Y4MgV3O12(001) surface (P-1, No. 2), terminated by 0.5 O (out of 2 O), with Y2O2, 2 O and 2 V beneath, from the bulk band edges by DFT-HSE06 -> electron affinity (EA) 2.88 eV
Al2GeSe (I-42d), (101) surface, ending in half a plane of Al over Se, from the bulk band edges by DFT-r2SCAN -> electron affinity (EA) 3.60 eV
Cd2SnSiAs4(101) surface (I-4, No. 82), As-terminated, with Cd beneath, from the bulk band edges by DFT-HSE06 -> electron affinity (EA) 4.25 eV
Fe2TeO6 (P42/mnm), (001) surface, ending in FeO2 over TeO2, from the bulk band edges by DFT-HSE06 -> electron affinity (EA) 3.83 eV
BeZnSn2As4(001) surface (I-4, No. 82), terminated by a half-occupied layer of As, with BeSn beneath, from the bulk band edges by DFT-HSE06 -> electron affinity (EA) 4.17 eV
BaNi4O8 (R-3m), (01-12) surface, ending in 2 O over BaNi2, from the bulk band edges by DFT-HSE06 -> electron affinity (EA) 3.75 eV
Ba3CaNb2O9 (P-3m1), (0001) surface, ending in half a plane of Ca over Ba, from the bulk band edges by DFT-HSE06 -> electron affinity (EA) -0.52 eV
CoCrO4(011) surface (Cmcm, No. 63), terminated by 4 O, with Cr beneath, from the bulk band edges by r²SCAN+U -> electron affinity (EA) 5.81 eV
Y5GaS9(001) surface (P-1, No. 2), S-terminated, with S and Y beneath, from the bulk band edges by r²SCAN+rVV10 -> electron affinity (EA) 3.77 eV
Mg3NF3(210) surface (Pm-3m, No. 221), MgF2-terminated, with Mg2NF beneath, from the bulk band edges by DFT-r2SCAN -> electron affinity (EA) 1.42 eV
MgHg3Se4(210) surface (P-43m, No. 215), terminated by a half-occupied layer of Hg, with a half-occupied layer of Se, Mg (out of MgHg) and 2 Se beneath, from the bulk band edges by DFT-HSE06 -> electron affinity (EA) 5.06 eV
YAg3P2S8(100) surface (C2/c, No. 15), S-terminated, with Ag, S and S beneath, from the bulk band edges by DFT-HSE06 -> electron affinity (EA) 3.48 eV
MgZnSe2(11-3) surface (Cm, No. 8), MgZnSe2-terminated, with MgZnSe2 beneath, from the bulk band edges by DFT-HSE06 -> electron affinity (EA) 3.58 eV
CaBi2O4(0001) surface (R-3m, No. 166), Bi-terminated, with O beneath, from the bulk band edges by DFT-HSE06 -> electron affinity (EA) 1.80 eV
AgCd2InS4 (I-42m), (001) surface, ending in half a plane of Cd over 2 S, from the bulk band edges by DFT-HSE06 -> electron affinity (EA) 4.21 eV
K2MnS2(110) surface (Ibam, No. 72), K-terminated, with S beneath, from the bulk band edges by r²SCAN+rVV10 -> electron affinity (EA) -0.35 eV
Ca2Sb2S5(10-1) surface (P2_1/c, No. 14), Ca-terminated, with S beneath, from the bulk band edges by DFT-HSE06 -> electron affinity (EA) 2.48 eV
half-Heusler GdPtSb(100) surface, Pt-terminated, with GdSb beneath, from the bulk band edges by DFT-r2SCAN -> electron affinity (EA) 3.87 eV
Ba2PtO3 (Immm), (110) surface, ending in O over Ba2PtO2, from the bulk band edges by DFT-HSE06 -> electron affinity (EA) 2.78 eV
CaTiF6 (Fm-3m), (110) surface, ending in 2 F over CaTiF2, from the bulk band edges by DFT-r2SCAN -> electron affinity (EA) 4.47 eV
half-Heusler ThNiSn(100) surface, terminated by a half-occupied layer of Ni, with ThSn beneath, from the bulk band edges by DFT-HSE06 -> electron affinity (EA) 3.66 eV
BiGeTe3(10-12) surface (P-31m, No. 162), Te-terminated, with BiGe, Te, Te and Te beneath, from the bulk band edges by DFT-HSE06 -> electron affinity (EA) 4.28 eV
MgPtAu2O4(11-1) surface (P2/m, No. 10), terminated by 2 O, with MgPtAu2 beneath, from the bulk band edges by DFT-r2SCAN -> electron affinity (EA) 5.08 eV
Gd2TiO5(001) surface (Pnma, No. 62), O-terminated, with Gd beneath, from the bulk band edges by DFT-HSE06 -> electron affinity (EA) 1.47 eV